Simulation summary

Q: What does PBE+D3(BJ) give for a two-dimensional crystal of WMoTe4 (Pmn2_1, no. 31) (2 layers)?
A: The workfunction is 4.39 eV.

Q: What does GGA-PBE give for silicon replacing gallium (site 1 of 5) in Ga5N2PAs2 (Cm, no. 8) (10% Si)?
A: The lattice parameter a is 18.99 Å, the length of lattice vector b is 3.731 Å, the length of lattice vector c is 5.177 Å, the avg. dopant–NN distance is 1.779 Å and the volumetric strain based on volume per atom is -0.297 %.